## zinc zirconium titanium telluride (Zn₂ZrTiTe₆) (Pm)
r²SCAN+rVV10 results
E_hull (compound itself excluded from the hull): 38 meV/atom
cohesive energy per atom: 3.67 eV per atom
total DOS at the Fermi energy: 0.19 per eV per atom

## VOF (P2/m)
r²SCAN+U results
E_hull (compound itself excluded from the hull): 54 meV/atom

## NiBSb2 (P-4m2)
r²SCAN+rVV10 results
E_hull (compound itself excluded from the hull): 90 meV/atom
total DOS at the Fermi energy: 0.50 per eV per atom

## ScNbO3 (P1)
DFT-r2SCAN results
E_hull (compound itself excluded from the hull): -3 meV/atom

## TiSn3O5 (P21/c)
r²SCAN+rVV10 results
E_hull (compound itself excluded from the hull): 50 meV/atom

## nickel iron oxide (Ni₇Fe₁₀O₂₄) (C2/m)
DFT-r2SCAN results
E_hull (compound itself excluded from the hull): 19 meV/atom
total DOS at the Fermi energy: 0.10 per eV per atom